Computed values

Within r²SCAN+rVV10, Bi3TeS2 (P-3m1) is found to have a phonon contribution to the Helmholtz free energy (T = 50 K) of 19 meV per atom, a phonon contribution to the Helmholtz free energy (T = 100 K) of 10 meV per atom, a phonon contribution to the Helmholtz free energy (T = 200 K) of -20 meV per atom, a phonon contribution to the Helmholtz free energy (T = 298 K) of -62 meV per atom, a phonon contribution to the Helmholtz free energy (T = 600 K) of -236 meV per atom and a phonon contribution to the Helmholtz free energy (T = 1000 K) of -525 meV per atom.